At the DFT-LDA level, Mg3AsH3 (Pm-3m, #221) shows a harmonic mean of the directional hole effective masses of 0.629 m_0.
According to GGA-PBEsol, Pb3ZrTi2O9 (Pmm2) (+1.5% uniaxial strain along [100]) has a harmonic mean of the directional hole effective masses of 0.503 m_0, a strain-induced change in total energy of 1.346 meV/atom and a σ (uniaxial, tension positive) of 2.245 GPa.